When Y5Al2Sb (I4/mcm) is calculated with DFT-r2SCAN, the cell volume per atom is 27 A^3/atom.
When ordered SrPd2In0.5Ga1.5 (P-4m2, #115) is calculated with DFT-r2SCAN, the 4s orbital population per Ga atom (occupied states) is 1.3, the Ga 4s-band center vs. EF (occupied states) is -6.42 eV, the 4p orbital population per Ga atom (occupied states) is 2.3 and the Ga 4p-band center vs. EF (occupied states) is -2.63 eV.
We ran DFT-r2SCAN on SrRu2BP (I4mm, #107) and found that its average interband ε₂ between 800 and 2500 nm is 19.
We ran DFT-r2SCAN on Y2Ni3IrP4 (yttrium nickel iridium phosphide) (P-4m2, #115) and found that its Im ε_inter at ħω = 0.5 eV is 44, its Im ε_inter at ħω = 0.75 eV is 42, its Im ε_inter at ħω = 1 eV is 35, its Im ε_inter at ħω = 1.25 eV is 26, its Im ε_inter at ħω = 1.5 eV is 18 and its Im ε_inter at ħω = 2 eV is 18.
When the Pd-Cu-In compound Pd2CuIn (I4/mmm, #139) is calculated with DFT-r2SCAN, the Pd 4d contribution to N(EF) in states per eV per Pd atom is 0.14, the Cu 3d contribution to N(EF) in states per eV per Cu atom is 0.10, the In 5s contribution to N(EF) in states per eV per In atom is 0.065 and the In 5p contribution to N(EF) in states per eV per In atom is 0.33.
When the Fe-Ni-Al compound FeNi6Al (P4/mmm, #123) is calculated with DFT-r2SCAN, the μ0M is 0.85 T and the degree of spin polarisation at the Fermi energy is -48 %.
We ran DFT-r2SCAN on the Ta-Ni-Pd compound TaNiPd6 (I4/mmm, #139) and found that its Im ε_inter at ħω = 3 eV is 16 and its Im ε_inter at ħω = 5 eV is 6.6.
We ran DFT-r2SCAN on Pr3RuO7 (praseodymium ruthenium oxide) (Amm2, #38) and found that its shear modulus of elasticity is 58.2 GPa, its elastic modulus (E) is 149 GPa, its Poisson's coefficient ν is 0.28, its calculated density is 6.71 g cm⁻³, its bulk modulus B is 90.3 GPa and its Ranganathan–Ostoja-Starzewski anisotropy index is 1.7.
When RbGdCuS3 (rubidium gadolinium copper sulfide) (Cmcm, #63) is calculated with DFT-HSE06, the calculated E_gap is 0.5 eV.
We ran DFT-r2SCAN on the Ca-Ni-Pd compound Ca3Ni8Pd (R-3m, #166) and found that its closest Ni–Ni contact distance is 2.38 Å, its dNN(Ni–Pd) is 2.64 Å and its dNN(Ca–Ni) is 2.86 Å.
When NaOsF8 (sodium osmium fluoride) (P4/nmm, #129) is calculated with DFT-r2SCAN, the formation energy from the elements is -2.0 eV atom⁻¹.
When Li3SnSiO4(BO3) (P21/m) is calculated with DFT-r2SCAN, the 2p orbital population per B atom (occupied states) is 1.1, the boron 2p band centre (filled states only, valence band top at zero) is -3.48 eV, the 2p orbital population per O atom (occupied states) is 5.1 and the oxygen 2p band centre (filled states only, valence band top at zero) is -2.39 eV.